## Ag2Zn2TeO6 (space group #12)
MACE-MPA-0 (machine-learned potential) results
shear modulus (VRH average): 22.45 GPa
VRH Young's modulus: 60.54 GPa
VRH Poisson's ratio: 0.348
isotropic aggregate V_P: 4.083 km s⁻¹
isotropic aggregate V_S: 1.969 km s⁻¹
elastic-constant Debye temperature T_D: 268.0 K

## CsCrSe2 (space group #160)
r2SCAN results
shear modulus (VRH average): 28.36 GPa
VRH Young's modulus: 70.72 GPa
elastic stiffness constant C11: 84.82 GPa
elastic stiffness constant C12: 27.25 GPa
elastic stiffness constant C13: 24.36 GPa
elastic stiffness constant C33: 98.22 GPa